{"compound": "Os2ScO6", "space_group": "P21/m", "method": "r2SCAN", "remark": "the magnetic order is undecided", "magnetization M [μB/atom]": 0.05}
{"compound": "CeIn4", "space_group": "Imma", "method": "PBE", "magnetization M [μB/atom]": 0.00}
{"compound": "V2O2BrCl", "space_group": "R3", "method": "PBE", "magnetization M [μB/atom]": 0.67}
{"compound": "ScBa3S4Cl", "space_group": "I4/mcm", "method": "PBE", "magnetization M [μB/atom]": 0.00}